Simulation summary

At the r²SCAN level, F7Fr3Hg2 (I4/mmm, No. 139) shows an electron density of states mass of 0.47 m_e, an effective density of conduction states at 300 K of 8e+18 per cm³, a distance to the next conduction band of 1.30 eV, a hole mass of 1.6 m_e, a hole density of states mass of 6.6 m_e and an effective density of valence states at 300 K of 4.3e+20 per cm³. At the r²SCAN level, Al2GaNb (I-4m2, No. 119) shows a quadrupole coupling size (Ga) of 8.30 MHz and a highest NQR line (Ga) of 4.15 MHz. At the r²SCAN level, HfNiTi (Cmcm, No. 63) shows an electrons per atom (filled shells, Hf 5d) of 3.3, a band centre from the Fermi level (filled shells, Hf 5d) of -1.99 eV, an electrons per atom (filled shells, Ti 3d) of 2.9, a band centre from the Fermi level (filled shells, Ti 3d) of -1.43 eV, an electrons per atom (filled shells, Ni 3d) of 8.8 and a band centre from the Fermi level (filled shells, Ni 3d) of -2.36 eV. At the r²SCAN level, Ca2Rh3RuSi4 (P-4m2, No. 115) shows a colour CIELAB (L*) of 75, a colour CIELAB (a*) of -1, a colour CIELAB (b*) of 4 and a colour CIELAB (C*) of 5. According to r2SCAN+U, Cr4F11O (P1, No. 1) has a shear modulus of 51.0 GPa, a Young's modulus of 115 GPa, a Poisson ratio of 0.12, a density of 3.93 g/cm³, a hydrostatic bulk modulus of 45.7 GPa and a universal anisotropy index of 2.6. At the r²SCAN level, Au2PdSr5 (I4/mcm, No. 140) shows a volume of 32.8 Å³/atom. At the r2SCAN+U level, CaEuFeNbO6 (F-43m, No. 216) shows an electrons per atom (filled shells, Eu 5d) of 0.8, a band centre from the Fermi level (filled shells, Eu 5d) of -5.13 eV, an electrons per atom (filled shells, Eu 4f) of 6.6, a band centre from the Fermi level (filled shells, Eu 4f) of -0.14 eV, an electrons per atom (filled shells, Fe 3d) of 5.7 and a band centre from the Fermi level (filled shells, Fe 3d) of -7.24 eV. According to r2SCAN+rVV10 shifted to the HSE06 gap, S3Sb2 (C2/m, No. 12) has a refractive index at long wavelengths of 3.20, an electronic permittivity of 10.2, a refractive index at 589 nm of 3.79, a birefringence at long wavelengths of 0.597, a birefringence at 589 nm of 0.960 and an onset of direct absorption at 1 per μm of 1.82 eV. In the lab, S3Sb2 (amorphous) shows a refractive index of 2.943 (at 800 nm, ellipsometry). In the lab, S3Sb2 (orthorhombic, Pnma) shows an electronic permittivity of 7.2 (in the basal plane). In the lab, S3Sb2 (stibnite, Pnma) shows a size of the birefringence of 0.22 (single crystal, at 656 nm, difference of two measured principal indices). At the r2SCAN+rVV10 shifted to the HSE06 gap level, AuKPRb (P2_1/m, No. 11) shows a theoretical onset above band gap of 0.48 eV, an onset of direct absorption at 10 per μm of 2.42 eV, a direct absorption at 589 nm of 1.2 per μm and an efficiency of an ideal solar cell 0.5 μm thick by direct absorption of 20.7 %. At the r²SCAN level, FePaSi2 (Pnma, No. 62) shows a states at Fermi level with spin-orbit coupling of 0.69 per eV per atom. According to r²SCAN, Au4Ba3La (P4/mmm, No. 123) has a volume of 30.4 Å³/atom. According to r2SCAN+U, Li9Co7O16 (P-1) has a formation energy of -1.68 eV/atom. At the r2SCAN+rVV10 level, KLiY2Se4 (Cmcm) shows a quadrupole coupling size (Li) of 0.062 MHz, a highest NQR line (Li) of 0.035 MHz, a field gradient Vzz (Y) of -1.58 ×10²¹ V/m² and a field gradient's asymmetry (Y) of 0.90. According to r2SCAN+rVV10, Ba2CuPdSb2 (P-6m2, No. 187) has a plasma frequency of 3.12 eV, a rms Fermi velocity of 6.72 ×10⁵ m/s, a resistivity times mean free path of 35.6 ×10⁻¹⁶ Ω m², a lowest plasma frequency of 0.19 eV, a highest plasma frequency of 3.82 eV and a resistivity times mean free path along best axis of 23.8 ×10⁻¹⁶ Ω m². At the HSE06 level, C16H8BrClF3NO (P-1, No. 2) shows a theoretical least direct gap of 3.14 eV and a theoretical band gap with spin-orbit coupling of 3.07 eV. According to r²SCAN, Am2Zr2O7 (Fd-3m) has an energy above hull of 0.0 meV/atom, a cohesive energy of 6.80 eV/atom, a density of 8.56 g/cm³ and a formation energy with spin-orbit coupling of -3.563 eV/atom. At the r2SCAN+rVV10 level, C16H20FNO2 (P1, No. 1) shows an electrons per atom (filled shells, C 2p) of 2.8, a band centre from the valence band top (filled shells, C 2p) of -4.55 eV, an electrons per atom (filled shells, H 1s) of 0.7, a band centre from the valence band top (filled shells, H 1s) of -5.07 eV, an electrons per atom (filled shells, O 2p) of 4.5 and a band centre from the valence band top (filled shells, O 2p) of -3.48 eV. At the r2SCAN shifted to the HSE06 gap level, NbO8TlV2 (Pnma, No. 62) shows an onset of direct absorption at 1 per μm of 3.76 eV, a theoretical onset above band gap of 0.10 eV, an onset of direct absorption at 10 per μm of 4.09 eV, a direct absorption at 589 nm of 0.00 per μm and an efficiency of an ideal solar cell 0.5 μm thick by direct absorption of 0.4 %. At the r2SCAN+U shifted to the HSE06 gap level, Ba4MnO8Ta (Cmmm, No. 65) shows a refractive index at 589 nm (along a) of 2.05, a refractive index at 589 nm (along b) of 2.12 and a refractive index at 589 nm (along c) of 2.05. At the r2SCAN+U level, Mn4O12YZn3 (Im-3, No. 204) shows a site moments (Mn) of 2.91 μB. At the r2SCAN+U level, NiO8V3 (P1, No. 1) shows a shear modulus of 62.1 GPa, a Young's modulus of 164 GPa, a Poisson ratio of 0.32, a density of 4.12 g/cm³, a hydrostatic bulk modulus of 148 GPa and a universal anisotropy index of 0.16. At the HSE06 level, MgNb3Se6 (P6_322, No. 182) shows a theoretical band gap of 0.00 eV. At the r²SCAN level, TiGaAl (I41/amd) shows a permittivity at 633 nm (ε1) of 0.73 and a permittivity at 633 nm (ε2) of 21. According to HSE06, Ti4SnS8 (R-3m) has a theoretical gap of one spin of 0.68 eV.